Simulation summary

According to HSE06, Hf₂ZrNiPd₃As₄ [Cm] has an alloy formation enthalpy from the I-42m parent compounds Hf₂ZrNi₄As₄ and Hf₂ZrPd₄As₄ of 2.877 meV per atom.

According to r2SCAN, Hf₄InC₂Sb [P-6m2] has an atomic volume of 17 Å³ per atom.

According to HSE06, a neutral Pa vacancy in Pa₃P₄ [I-43d] (supercell of 28 atoms, under protactinium-rich conditions) (remark: doubtful: it includes the strain energy of another functional's geometry) has an E_form of 4.0 eV.

According to HSE06, the Mg₂LaSnGe(100) surface [I4mm] (8.8-Å-thick slab) has a D(E) averaged from about 0.2 eV below to about 0.2 eV above E_F of 0.479 states/eV per atom.

At the HSE06 level, a W substitutional on vanadium in rhombohedral V₂O₃ (1 out of 16) shows a total magnetic moment per cell of 27 Bohr magnetons and a largest local spin magnetic moment μ_spin of 1.664 Bohr magnetons.

At the PBEsol level, a neutral Ga vacancy (3-fold site) in Ba₂Sr₃InGa₅ [P-6m2] (vs. pure elements, 33 atoms/cell) shows an E_form of 1.4 eV.

At the HSE06+D3(BJ) level, a freestanding sheet of TaNbAgS₄ [P3m1] (1L) (remark: doubtful: it includes the strain energy of another functional's geometry) shows an enthalpy of formation of -1.1 eV/atom.

According to PBEsol, SmTl [Pm-3m] has a D(E) averaged from about 0.4 eV below to about 0.4 eV above E_F of 4.207 states/eV per atom, a spin polarization P close to the Fermi level of 85.92 % and a largest local spin magnetic moment μ_spin of 5.730 Bohr magnetons.

At the HSE06 level, the (100) surface of RbHS [Cmcm] (4.9 Å film) shows a theoretical smallest valence-to-conduction band gap at the same k-point of 4.079 eV.

At the PBEsol level, Ta₃Mo₄ [I4/mmm] shows a compression modulus of 257 GPa.

According to PBEsol, a W substitutional on Hf in ScHfPt₄In₂ [P-6m2] (1 out of 4) has a D(E) averaged from about 0.4 eV below to about 0.4 eV above E_F of 0.496 states/eV per atom.

According to HSE06, GaAl4As5 [I-4m2] has an a-axis lattice constant of 4.021 Å, a cell parameter along the c axis of 28.37 Å, a density ρ of 3.997 g/cm³, an avg. NN distance r_NN of 2.460 Å and a shortest nearest-neighbor distance of 2.458 Å.